## niobium pentachloride [I4/m]
DFT-r2SCAN results
electronic part of the relative permittivity (ε$_{el}$): 4.34

## Nowotny–Juza AsLiMg
DFT-r2SCAN results
electronic part of the relative permittivity (ε$_{el}$): 6.80